1. Ni$_4$Sc$_8$ZnLi$_3$ in I4/mmm: GGA-PBEsol mean density of states in a window of roughly ±0.4 eV centred on E$_F$ 0.845 states/eV per atom